DFT results

LiMg₂AgC₆ [P1̄, No. 2] was studied in r2SCAN, where its magnetization M equals 0.00 μB per atom.
Within r²SCAN+rVV10, rhombohedral Ni₃Se₂ is found to have a magnetization M of 0.00 μB per atom.
Within r2SCAN, CaLuIr₃Si [R3̄m, No. 166] is found to have a magnetization M of 0.00 μB per atom.
AgTcF₇ [C2/c, No. 15] was studied in r²SCAN+rVV10, where its magnetization M equals 0.00 μB per atom.
Within r²SCAN+rVV10, MgAlPSe [Pmn21] is found to have a magnetization M of 0.00 μB per atom.
Within r2SCAN, BaPbO3 [Imma] is found to have a magnetization M of 0.00 μB per atom.
Re₃B [Pnma, No. 62] was studied in PBE, where its magnetization M equals 0.00 μB per atom.
Within PBE, MgMoO₄·H₂O [P1̄, No. 2] is found to have a magnetization M of 0.00 μB per atom.
Within r2SCAN, ThIrSi [P6₃/mmc, No. 194] is found to have a magnetization M of 0.00 μB per atom.
CdCN₂ [R3̄m, No. 166] was studied in PBE, where its magnetization M equals 0.00 μB per atom.
Within r2SCAN, GeSiH₂ [P2₁3, No. 198] is found to have a magnetization M of 0.00 μB per atom.
trirutile LiTaWO₆ was studied in PBE, where its magnetization M equals 0.00 μB per atom.
Within r²SCAN+rVV10, ThI₂Cl₂ [C2/m, No. 12] is found to have a magnetization M of 0.00 μB per atom.
Within r2SCAN, FeMoO₄ [I4₁/a, No. 88] is found to have a magnetization M of 0.00 μB per atom.
KMnFeAs₂ [I4̄m2, No. 119] was studied in r2SCAN, where its magnetization M equals 0.00 μB per atom.
Within r2SCAN, Li2NiVO4 [Cm] is found to have a magnetization M of 0.00 μB per atom.
LuHfIr [P4/nmm, No. 129] was studied in PBE, where its magnetization M equals 0.00 μB per atom.
Rb3TlO3 [C2/m] was studied in PBE, where its magnetization M equals 0.00 μB per atom.
IrAu₂Zn₃ [Amm2, No. 38] was studied in r2SCAN, where its magnetization M equals 0.00 μB per atom.
VO(OH)₂ [Imm2, No. 44] was studied in r²SCAN+rVV10, where its magnetization M equals 0.00 μB per atom.
B33 HfNi was studied in r2SCAN, where its magnetization M equals 0.00 μB per atom.
Within HSE06, MgTi(BO₃)₂ [R3̄, No. 148] is found to have a magnetization M of 0.00 μB per atom.
Cu2Pt3O8 [C2/m] was studied in r2SCAN, where its magnetization M equals 0.15 μB per atom.
Within LAK, Mg₂BeP₂ [P3m1, No. 156] is found to have a magnetization M of 0.00 μB per atom.
BaIr₂Ga₂ [I4/mmm, No. 139] was studied in r2SCAN, where its magnetization M equals 0.00 μB per atom.
Within r²SCAN+rVV10, GeSe [Cmcm, No. 63] is found to have a magnetization M of 0.00 μB per atom.
B2O3 [I-42d] was studied in PBE, where its magnetization M equals 0.00 μB per atom.
BaAg₂S₂ [P3̄m1, No. 164] was studied in r²SCAN+rVV10, where its magnetization M equals 0.00 μB per atom.
LiZnSb [P6₃mc, No. 186] was studied in PBE, where its magnetization M equals 0.00 μB per atom.
Within r2SCAN, MgNiRuGe [F4̄3m, No. 216] is found to have a magnetization M of 0.00 μB per atom.
Within r2SCAN, MnFe2N [C2221] is found to have a magnetization M of 0.00 μB per atom.
Within r2SCAN, Na₂HgSe₄ [I4̄2d, No. 122] is found to have a magnetization M of 0.00 μB per atom.